Computed values

Co-Ni-Cu-Al compound Co2NiCu2Al5 [P4mm, no. 99], point defect Si(Al) (site 2 of 5), doped with 10% silicon; PBEsol; lattice parameter a 2.856 Å; length of lattice vector c 14.60 Å; mean dopant–neighbour distance over the 14 closest atoms 2.654 Å; volumetric strain based on volume per atom -0.753 %
copper zinc oxide (Cu2ZnO4) [Fddd, no. 70], neutral point defect Zn(Cu), 28 atoms per supercell; PBE; avg. 1NN radial relaxation around the defect (+ outward, − inward) 0.093 Å; largest displacement of a host atom 0.130 Å
C2SiTa (11-20) [P63mc, no. 186], slab thickness = 8.0 Å; PBEsol; WF 4.02 eV
beryllium yttrium arsenide (Be3Y2As4) [P-6m2, no. 187]; WC; volume per atom 21.2 Å³/atom
BrClCuLi (11-20) [P3m1, no. 156], slab thickness = 5.8 Å; PBEsol; average nearest-neighbor distance 2.302 Å; film thickness measured between the outermost atomic centers 4.307 Å; smallest interatomic separation 2.214 Å
tantalum tungsten nitride (TaWN2) [P3m1, no. 156], (11-20) face, slab thickness = 7.6 Å; PBEsol; average nearest-neighbor distance 1.993 Å; film thickness measured between the outermost atomic centers 6.649 Å; smallest interatomic separation 1.929 Å
InTe-II, point defect Se(Te), substitution level 1/16; PBE; DOS within ~0.4 eV of EF 0.464 states/eV per atom
Se [P3121, no. 152], neutral point defect Cu(i), vs. pure elements, 27 atoms/cell; SevenNet-l3i5+D3(BJ) (machine-learned potential); formation energy 0.41 eV
cesium lithium gold sulfide (CsLi2AuS2) [C2/m, no. 12]; PBE; formation energy -0.94 eV/atom
ClCsITl (110) [P4mm, no. 99], slab thickness = 17.1 Å; HSE06@PBE; computed smallest direct gap 3.326 eV
Cu2Cd5 [P63/mmc], neutral H interstitial, 28-atom cell, Cd-rich; PET-OMAD-S (machine-learned potential); formation energy 0.41 eV
Zn-Ag compound ZnAg3 [P63/mmc, no. 194]; r2SCAN; calculated density 9.799 g cm⁻³; average nearest-neighbor distance 2.831 Å; lattice parameter a 5.722 Å; length of lattice vector c 4.649 Å; average nearest-neighbor distance around Zn (CN = 12) 2.851 Å; average nearest-neighbor distance around Ag (CN = 12) 2.858 Å
ordered Cd0.5Mg0.25Zn0.25S0.75Te0.25 [Pm, no. 6]; PBE0@PBE; computed widest band gap in the vicinity of the Fermi level 2.676 eV; computed HOMO-LUMO energy gap ΔEHL 2.676 eV
Fe-Co-Ni compound Fe3CoNi8 [Cmmm, no. 65], neutral point defect Co(Fe) (next to 2 Co and 10 Ni), 24 atoms per supercell; PBE; DOS within ~0.4 eV of EF 0.917 states/eV per atom; degree of spin polarisation around EF -61.49 %; total spin magnetic moment of the cell 29.88 μ_B; largest on-site spin moment 2.872 μ_B
Ga4AlP4N [Cm]; PBE; formation energy -0.38 eV/atom
GeSb2Te4 [R3m, no. 160], point defect Bi(Te) (next to 3 Sb), substitution level 1/16; LAK (remark: doubtful: it includes the strain energy of another functional's geometry); substitution energy E_sub 0.23 eV
ordered Sn0.5Ge0.5C, nanosheet; PET-OMat-S (machine-learned potential); average in-plane Young's modulus of the sheet 114.7 N/m
Pt2CuAl6 [P-3m1]; PET-OMAD-S (machine-learned potential); elastic stiffness constant C44 38.00 GPa; ν_VRH 0.330
cubic CTi2; LDA; computed band gap Eg 0.00 eV
D0a NbNi3 (100), slab thickness = 6.4 Å; PBE; WF 4.68 eV
C49-Si2Ti; MS2; DOS within ~0.4 eV of EF 0.277 states/eV per atom
Sn3GeF8 [C2]; SevenNet-0 (machine-learned potential); formation energy -2.22 eV/atom
ordered Ta0.75Nb0.25NO [P1, no. 1]; PBEsol; average nearest-neighbor distance around Nb (CN = 7) 2.089 Å
yttrium scandium oxide (YSc3O6) [R3, no. 146], point defect Ti(Sc) (site 1 of 3), substitution level 1/12; PBEsol; substitution energy E_sub 2.06 eV